{"formula": "gaseous Ga(acac)2", "case": "name: bis(acetylacetonato)gallium", "xc": "ωB97X-D3(BJ)", "shortest central atom–ligand distance d(Ga–O) [Å]": 1.798, "longest centre–ligand distance r_max(Ga–O) [Å]": 1.890, "minimum O-Ga-O angle [deg]": 96, "maximum O–Ga–O valence angle [deg]": 113}
{"formula": "Ga2O3 (gallia)", "sg": "C2/m", "case": "β-gallia-type structure, axes b < c < a, β = 104°, in compression along [010], other stresses relaxed", "xc": "r2SCAN", "remark": "past the first instability in r2SCAN", "min. Ga-O distance at max. stress (neighbors defined at zero strain) [Å]": 1.8, "longest Ga-O distance at maximum stress among pairs that are neighbours in the undeformed lattice [Å]": 2.39}
{"formula": "gaseous Ga(dmamp)3", "case": "dmamp: 1-dimethylamino-2-methyl-2-propoxo", "xc": "PBE0-D3(BJ)", "r_min(Ga–O), centre to ligand [Å]": 1.821, "largest Ga-O separation between central Ga and a ligand O [Å]": 1.842, "r_min(Ga–N), centre to ligand [Å]": 2.222, "largest Ga-N separation between central Ga and a ligand N [Å]": 4.373, "intrinsic atomic orbital charge on the central Ga [e]": 1.04, "Bader charge of the central Ga atom [e]": 1.92}
{"formula": "gaseous Ga(OH)2⁻", "case": "singlet, anion of: dihydroxogallium", "xc": "ωB97X-D3(BJ)", "shortest central atom–ligand distance d(Ga–O) [Å]": 1.894, "longest centre–ligand distance r_max(Ga–O) [Å]": 1.926, "O–Ga–O angle [deg]": 93}
{"formula": "gaseous Ga(OiPr)2⁻", "case": "singlet, anion of: diisopropoxogallium", "xc": "ωB97X-D3(BJ)", "shortest central atom–ligand distance d(Ga–O) [Å]": 1.902, "longest centre–ligand distance r_max(Ga–O) [Å]": 1.934, "O–Ga–O angle [deg]": 96}